Computed values

Task: estimate the DFT-r2SCAN result for BiIn₂Mg₉ (P4/mmm).
Answer: σ_abs/V for a small spherical nanoparticle in water at λ = 400–700 nm 8.7 μm²/μm³ and σ_abs/V for a small spherical nanoparticle in water at λ = 700–1350 nm 2.8 μm²/μm³

Q: What does DFT-r2SCAN give for Nb3Sb (Pm-3n)?
A: The σ_abs/V for a small spherical nanoparticle in water at λ = 400–700 nm is 9.9 μm²/μm³ and the σ_abs/V for a small spherical nanoparticle in water at λ = 700–1350 nm is 3.6 μm²/μm³.

Q: What does DFT-r2SCAN give for Al₂LaGe₂ (I4/mmm)?
A: The σ_abs/V for a small spherical nanoparticle in water at λ = 400–700 nm is 9.6 μm²/μm³ and the σ_abs/V for a small spherical nanoparticle in water at λ = 700–1350 nm is 4.2 μm²/μm³.

Q: What does r2SCAN+rVV10 give for Bi₄InAg₃Ba₂ (P-4m2)?
A: The σ_abs/V for a small spherical nanoparticle in water at λ = 400–700 nm is 16 μm²/μm³ and the σ_abs/V for a small spherical nanoparticle in water at λ = 700–1350 nm is 6.6 μm²/μm³.